Simulation summary

* monoclinic Mn3PtTe4 (C2/m, No. 12), ferromagnetic order: PBE density of states within about 0.4 eV of the Fermi energy 0.750 states/eV per atom, near-EF spin polarization -24.74 %, largest local magnetic moment (spin contribution) 3.411 Bohr magnetons
* TiS2, 2D slab, at the lattice parameters of SnS2: r2SCAN ionization potential (IP) 6.71 eV